{"compound": "monoclinic Ni3Sn2Bi2", "space_group": "C2/m", "method": "PBEsol", "formation enthalpy [eV atom⁻¹]": -0.13}
{"compound": "tetragonal HfTi2N3", "space_group": "I4/mmm", "method": "MACE-MPA-0 (machine-learned potential)", "formation enthalpy [eV atom⁻¹]": -1.78}
{"compound": "GaBPAs", "space_group": "R3m", "method": "SCAN", "remark": "doubtful: it includes the strain energy of another functional's geometry", "formation enthalpy [eV atom⁻¹]": -0.17}
{"compound": "orthorhombic Hf2ZrSiO8", "space_group": "Cmmm", "method": "r²SCAN", "formation enthalpy [eV atom⁻¹]": -3.50}
{"compound": "AgLiZnS2", "space_group": "I-4m2", "method": "RPBE", "remark": "doubtful: it includes the strain energy of another functional's geometry", "formation enthalpy [eV atom⁻¹]": -0.43}
{"compound": "cubic CdGa2S4", "space_group": "Fd-3m", "method": "r²SCAN", "remark": "doubtful: it includes the strain energy of another functional's geometry", "formation enthalpy [eV atom⁻¹]": -0.75}
{"compound": "tetragonal SnAlAsSe", "space_group": "P4/mmm", "method": "r²SCAN", "formation enthalpy [eV atom⁻¹]": -0.23}
{"compound": "Mo3InTe3", "space_group": "P63/m", "method": "LDA", "formation enthalpy [eV atom⁻¹]": -0.22}
{"compound": "MoWRh3Co3", "space_group": "P-4m2", "method": "PBE", "formation enthalpy [eV atom⁻¹]": -0.09}
{"compound": "tetragonal Sn3STe2", "space_group": "I4/mmm", "method": "r²SCAN", "formation enthalpy [eV atom⁻¹]": -0.25}
{"compound": "rhombohedral LiPO2", "space_group": "R-3m", "method": "MACE-MPA-0 (machine-learned potential)", "formation enthalpy [eV atom⁻¹]": -1.13}
{"compound": "rhombohedral SnPbSi6", "space_group": "R3m", "method": "SCAN", "remark": "doubtful: it includes the strain energy of another functional's geometry", "formation enthalpy [eV atom⁻¹]": 0.24}